Fe5Al2 (R-3m), (10-11) face, t_film = 10.2 Å by HSEsol (remark: doubtful) => vacuum work function 4.0 eV